Calculated properties

Compound; Space group; Case; Theory; Remark; Result
Ga₂O₃ in the amorphous phase; -; "O atom (bonded to 3 Ga; 3.21 Å from the defect) at an O vacancy (charge +2; the missing O was bonded to 3 Ga; nearest metals Ga at 1.4 Å, Ga at 2.0 Å, Ga at 2.3 Å, Ga at 2.7 Å and Ga at 3.3 Å)"; DFT (r2SCAN); "not checked against measurements; a learned potential made the glass; without the cell's charged background, about 0.2 eV higher per unit of positive charge; with the core hole its sign may differ"; "initial-state O 1s binding-energy shift (relative to its element's mean in the defect-free film) 0.31 eV; initial-state O 1s binding-energy shift (relative to the same atom without the defect) -0.28 eV"
H adatom on the Rh(211) surface with an initial O areal density of 5.6 nm⁻²; -; simulation cell of 1.07 nm² in the surface plane; optB88-vdW//rev-vdW-DF2; "the same calculation in rev-vdW-DF2 missed its lab check on clean surfaces; the search may have missed a lower arrangement of the layer"; "formation energy (against H2(g)) -0.37 eV; change in adsorption energy from the clean surface (positive if weaker) 0.15 eV"
a-InGaO (In:Ga = 1:2); -; "O atom (bonded to 2 In and 1 Ga; 3.34 Å from the defect) at an O vacancy (charge +2; the missing O was bonded to 3 Ga; nearest metals Ga at 1.9 Å, Ga at 2.2 Å, Ga at 2.6 Å, In at 2.8 Å and Ga at 3.1 Å)"; DFT (r2SCAN); "not checked against measurements; a learned potential made the glass; includes a lasting rearrangement of the glass; without the cell's charged background, about 0.2 eV higher per unit of positive charge; with the core hole its sign may differ"; "initial-state O 1s binding-energy shift (relative to its element's mean in the defect-free film) -0.09 eV; initial-state O 1s binding-energy shift (relative to the same atom without the defect) -0.32 eV"
chd adsorbed on Ru(0001) precovered with 1.3 hfac per nm²; -; 1.59 nm² cell, chd: 1,3-cyclohexadiene, hfac: hexafluoroacetylacetonate; r2SCAN+rVV10//rev-vdW-DF2; "the same calculation in rev-vdW-DF2 missed its lab check on clean surfaces; the clean surface's cell may differ in width"; change in adsorption energy from the clean surface (positive if weaker) -0.23 eV
InAl₃As₄; P4̄3m; niobium dopant on an indium site (Nb_{In}), ordered phase of the alloy; r2SCAN with HSE06 band edges; such peaks were too low in GaN; emission peak if radiative (electron capture at charge +1) 1.32 eV
TaSi₂; P6₂22; one B atom captured by the Ta monovacancy; DFT (r2SCAN); not checked against measurements; "log10 of the vacancies per host atom needed to trap half of the B (100 °C) -10.5; log10 of the vacancies per host atom needed to trap half of the B (400 °C) -6.3; log10 of the vacancies per host atom needed to trap half of the B (800 °C) -4.3"
α-cristobalite SiO2(101) with 4.9 single silanols per nm²; -; "reaction In-O-H* + Ti(OMe)4 → In-O-Ti(OMe)3* + MeOH (next cycle's ligand exchange; following O-H* + InMe3 → O-InMe2* + CH4 and then O-InMe2* + H2O → O-InMe(OH)* + CH4 and then O-InMe(OH)* + H2O → O-In(OH)2* + CH4; the grafted In is bonded to one O and one OH of the surface), 1.63 nm² cell"; rev-vdW-DF2//r2SCAN+rVV10; "r2SCAN+rVV10 missed its lab check on barriers; the starting surface has a lower form"; "activation barrier (from the adsorbed state) 0.86 eV; transition-state energy (relative to the separated reactants) -0.95 eV; reverse barrier (from the adsorbed products) 0.47 eV; overall barrier (largest rise from any state to a later one, desorption included) 1.46 eV"
In-Ga-Zn oxide (amorphous, 5:1:3 metal atomic ratio); -; "Ga atom (bonded to 4 O; 2.62 Å from the defect) at interstitial H (charge -1; as a hydroxyl; nearest metals Zn at 2.6 Å, In at 2.6 Å, Ga at 2.6 Å, Zn at 2.6 Å and Ga at 2.7 Å)"; DFT (r2SCAN); "not checked against measurements; a learned potential made the glass; it may ionize in a larger cell; metals trap two of the electrons, and in HSE06 such forms are almost never as stable as charge +1; includes a lasting rearrangement of the glass; without the cell's charged background, about 0.2 eV higher per unit of positive charge; with the core hole its sign may differ"; "initial-state Ga 1s binding-energy shift (relative to its element's mean in the defect-free film) 0.44 eV; initial-state Ga 1s binding-energy shift (relative to the same atom without the defect) -0.04 eV"
LiF(100) slab; -; ligand transfer F* + NbCl5 → Cl* + NbFCl4, which hands Cl to a top Li atom (originally bonded to 5 F), lateral cell area of 1.18 nm²; RPBE//r2SCAN+rVV10; not checked against measurements; "adsorption energy before reaction (negative if bound) 0.04 eV; reaction energy (from the separated reactants to the separated products) 0.19 eV; reaction energy (from the separated reactants to the adsorbed products, before desorption) 0.48 eV; desorption energy of the gaseous product -0.29 eV"
clean cubic TaN(100) in a distorted geometry; -; "surface Ta atom (bonded to 5 N, and to O of the adsorbate; 0.5 Å below the adsorbate-free surface's top heavy atom; one of 2 alike) beside the adsorbed product of the step MoO2Cl2 → MoO2Cl* + Cl*, surface coverage 0.65 nm⁻²"; RPBE ΔSCF on r2SCAN+rVV10 geometries; "its lab check passed, but had no case like this; the thin slab distorts; the surface is metastable, as it has a lower form; the program warned about the relaxation's electronic state; the slab is probably too thin, so it may be 0.4 eV off; its calibration, in a metal, may not carry over; the product may have lower forms"; core-level Ta 4f7/2 binding energy (from the Fermi level, calibrated to one measured line) 24.12 eV
the aqueous cleavage of the Si-O bond of Si(OH)2F-OSi(OH)3 (a cluster model of SiO2) by H3PO4; -; 4 further explicit waters, etchant at 1 mol/L, an alternative to the lowest path found, associative path; r2SCAN-D4/SMD//B3LYP-D4; this method missed its lab check; Gibbs energy barrier at 25 °C (largest rise from the reactants or any minimum reached first) 54.9 kJ/mol
cleavage of the Si–O bond in Si(OH)₃-OH by aqueous HF₂⁻; -; microsolvated by 2 extra waters, 1 mol/L etchant, associative route; r2SCAN-D4/SMD//B3LYP-D4; this method missed its lab check; "Gibbs energy barrier at 25 °C (largest rise from the reactants or any minimum reached first) 46.7 kJ/mol; log10 of the Eyring rate per bond in s⁻¹ (25 °C, 1 mol/L of etchant) 4.6"
reaction TiCpCl2* → TiCpCl* + Cl* on Si-terminated TiSi(210) (axes b < c < a); -; -; harmonic transition-state theory on RPBE//rev-vdW-DF2; -; "log10 of the forward rate constant in s⁻¹ (200 °C) 9.1; log10 of the forward rate constant in s⁻¹ (300 °C) 9.7; log10 of the forward rate constant in s⁻¹ (400 °C) 10.2; log10 of the backward rate constant in s⁻¹ (300 °C, per site at unit coverages) 9.9"
amorphous Ga-Zn oxide (Ga:Zn = 1:5); -; O atom (bonded to 4 Zn at 1.91 to 2.05 Å) (the higher in coupling of 2 such), defect-free, quenched sample 6; DFT (r2SCAN); "such values missed their lab check; a learned potential made the glass"; "quadrupole coupling C_Q of ¹⁷O 3.09 MHz; field-gradient asymmetry η 0.84"
Ir growth on Ir(211) by thermal ALD with alternating Ir(EtCp)(chd) and N₂H₄ pulses; -; doses: 10 Pa for 2 s then 100 Pa for 10 s, with 5 s purges, chd: 1,3-cyclohexadiene; a mean-field microkinetic model on optB88-vdW//rev-vdW-DF2 (worse than guessing on published processes); "this model missed its lab check; every site acts as a step edge in the model; the precursor already loosens a ligand as it lands; the model has no sink for the precursor's carbon, so any that stays limits growth; near this end, growth that counts as self-limited may still rise with the dose"; lowest temperature of the ALD window (scanned from 50 to 400 °C) 400 °C
one strontium atom on free-standing monolayer 1H-MoSe₂ with a vacancy of one molybdenum and all its six selenium neighbours; -; -; RPBE on r2SCAN+rVV10 geometries; "the same calculation in r2SCAN+rVV10 missed its lab check; the empty opening is metastable"; "binding energy (at its deepest site, against the free atom, positive if bound) 4.67 eV; energy relative to the free atom (at the transition state for passing through) -4.16 eV; energy relative to an adatom on the pristine sheet (at its deepest site) -4.26 eV; energy relative to an adatom on the pristine sheet (at the transition state for passing through) -3.75 eV"
decomposition AlH(CH₃)₂Cl* → AlH(CH₃)Cl* + CH₃* on θ-CuAl₂(101) with Al/Cu termination; -; -; r2SCAN+rVV10//rev-vdW-DF2; "this method puts whole depositions too far uphill; a bond is so stretched that an adsorbate may be little more than its pieces"; reaction energy (each species adsorbed separately) 0.06 eV
[Ni(C₂H₃O₂)₃(H₂O)₃]⁻ in aqueous solution; -; "octahedral, triplet, ligand bound by 3 carboxyl O; ligand, in any protonation state: acetate"; ωB97M-V/SMD//B3LYP-D4 with no outer waters; -; "intrinsic atomic orbital charge on Ni 1.36 e; mean intrinsic atomic orbital charge per acetate ligand -0.76 e; mean intrinsic atomic orbital charge per water ligand -0.03 e; intrinsic atomic orbital charge on the most positive H 0.414 e; spin population on Ni 1.77"
amorphous HfO₂ sandwiched between Ti₃AlC(001) electrodes; -; "O atom (bonded to 1 Ti at 1.95 Å and 3 Hf at 2.03 to 2.70 Å; 2.8 Å from the defect's centre; 1.9 Å into the amorphous HfO2 from the electrode's outer plane) at interstitial N (0.3 Å outside the electrode's outer plane) in a stack"; r2SCAN ΔSCF; "atoms' shifts narrowly missed their lab check; one small model of the interface; the stack's own moments are left out"; core-level O 1s binding-energy shift (relative to the same atom without the defect) -0.22 eV
Cu diffusion along the coincidence interface of Ru(0001) with Ta-terminated WC-type TaN(0001); -; 16:13 coincidence cell, rotation angle 13.9°, TaN strained by 2.2% and 2.2%; RPBE; "the same calculation in r2SCAN missed its lab check; an idealized interface; metastable, as the host can rebuild around the defect"; "migration barrier of the pair of substitutional Cu and a vacancy on Ru sites (along [2-1-10]) 2.21 eV; migration barrier of the pair of substitutional Cu and a vacancy on Ru sites (along [01-10]) 2.21 eV"
clean (101̄0) surface of GaN; -; "F atom (bonded to W, and to Ga of the surface; F-W 2.07 Å, F-surface Ga 1.98 Å) of intact adsorbed WF6, surface coverage 1.01 nm⁻²"; HSE06 ΔSCF on r2SCAN+rVV10 geometries; "not checked against measurements; partly dissociated, with a bond stretched by over 18%"; core-level F 1s binding-energy shift (relative to F bonded to W in gaseous WF6) -2.95 eV
hydroxylated monoclinic HfO2(-111), with 2.3 terminal OH and 2.3 bridging OH per nm²; -; "C atom (in C16H41HfN4; bonded to 3 H and C; one of 8 alike) of reacted Hf(NEt2)4 (turned into C16H41HfN4 (with H from the slab, on O)), coverage 0.57 per nm²"; PBEsol ΔSCF on r2SCAN+rVV10 geometries; "its lab check passed, but had no case like this; other products may be lower"; core-level C 1s binding energy (from the vacuum level of the adsorbate-free surface, calibrated to one measured line) 289.32 eV
HfO₂:(Mg,Mo) in the polar Pca2₁ phase, on 3.12% and 3.12% of cation sites respectively; -; zero pressure, one Hf₃₀MgMoO₆₄ SQS; DFT (LDA); not checked against measurements; "lattice constant a 5.176 Å; lattice constant b 4.969 Å; lattice constant c 4.993 Å"
Ge(001)-(2×1), bare except at the reaction site; -; "reaction NH* → N* + H* (decomposition of an adsorbed fragment; the group's H moves to a surface Ge atom that is bonded to its site) bridging neighbouring atoms of two dimers in one row (Ge and Ge), 2.56 nm² slab cell"; transition-state theory on RPBE//r2SCAN+rVV10; "r2SCAN+rVV10 missed its lab check on barriers; the surface rearranged as it relaxed"; "log10 of the rate constant of crossing the barrier in s⁻¹ (300 °C) -5.7; log10 of the rate constant of crossing the barrier in s⁻¹ (400 °C) -2.9; log10 of the rate constant of crossing the barrier in s⁻¹ (500 °C) -0.8"